Simulation summary

rhombohedral Ag1 Pd4 (R-3m), neutral Pd vacancy defect (next to 12 Pd), 35-atom host supercell, Pd-rich regime / DFT-r2SCAN / defect formation enthalpy ΔHf 1.26 eV
(010)-oriented orthorhombic As1 Fe5 surface (Cmmm), 17.8 Å thick / DFT-PBEsol / total magnetic moment per atom 1.71 μB/atom